mercuric tungstate (HgWO4) (space group C2/c) by r2SCAN+rVV10 => formation energy -1.74 eV/atom [observed: formation enthalpy -937 kJ/mol, or -1.62 eV/atom (298 K)]
Pd3Te4 (space group R-3m) by r2SCAN+rVV10 => formation energy -0.33 eV/atom
HfCuLiSe3 (space group Pnma) by r²SCAN => formation energy -1.19 eV/atom
Rh2RbSb2 (space group I4/mmm) by r2SCAN+rVV10 => formation energy -0.54 eV/atom
ordered As2Se0.75S2.25 (space group P-1) by HSE06+D3 => formation energy -0.11 eV/atom
Bi3CuLa5 (space group P6_3/mcm) by r2SCAN+rVV10 => formation energy -0.90 eV/atom
NbPtMoS7 (space group C2/m), no spin by r2SCAN+D4 => formation energy -0.68 eV/atom
TlTcZr2 (space group P4/mmm) by r²SCAN => formation energy -0.32 eV/atom
Ga8CoY2 (space group P4/mmm) by r²SCAN => formation energy -0.48 eV/atom
HgMg2S3 (space group Cmc2_1) by r2SCAN+rVV10 => formation energy -1.16 eV/atom
Mg2GeO4 (space group Fd-3m) by r2SCAN+rVV10 => formation energy -2.62 eV/atom
CuDyPbSe3 (space group Pnma) by r²SCAN => formation energy -1.19 eV/atom
BiSr4O7 (space group P2_1) by r2SCAN+rVV10 => formation energy -2.40 eV/atom
Fe7Ni3 (space group P4/mmm) by r²SCAN => formation energy -0.04 eV/atom
scandium(I) chloride (ScCl) (space group Fm-3m), spin-unpolarized by r²SCAN => formation energy -1.07 eV/atom
Sr3Ga2O6 (space group I4/mmm) by r2SCAN+rVV10 => formation energy -2.72 eV/atom